Simulation summary

O-deficient Si-doped monoclinic ZrO$_2$ (P21/c), 6.25% of cations replaced by Si and 1.56% of O sites vacant without charge compensation, unstressed, disorder represented by a single Zr$_{30}$Si$_2$O$_{63}$ quasirandom cell
functional: r²SCAN
remark: not checked against measurements
energy relative to the polar orthorhombic Pca2_1 phase: -42.2 meV per formula unit